1. HfZrTiSe6, 2D sheet: r²SCAN+rVV10 ionization potential 5.74 eV